DFT results

GFN1-xTB (tight binding) gives tetragonal PbBi2Te4 (I-4m2) (at 3 GPa) a volume of 31 Å³/atom.